{"compound": "Sr₄Zn₂Ga", "space_group": "R-3m", "method": "r2SCAN", "Sr 4d partial density of states at the Fermi level per eV per Sr atom": 0.85, "Zn 3d partial density of states at the Fermi level per eV per Zn atom": 0.004, "Ga 4s partial density of states at the Fermi level per eV per Ga atom": 0.079, "Ga 4p partial density of states at the Fermi level per eV per Ga atom": 0.30}
{"compound": "Co₂CuSnGe", "space_group": "Pmma", "method": "r2SCAN", "principal EFG component Vzz at the Cu site [×10²¹ V/m²]": 5.36, "quadrupole asymmetry parameter for copper": 0.14, "abs(CQ) for Cu [MHz]": 28.5, "frequency of the uppermost Cu NQR line [MHz]": 14.3, "principal EFG component Vzz at the Sn site [×10²¹ V/m²]": -18.6, "quadrupole asymmetry parameter for tin": 0.38}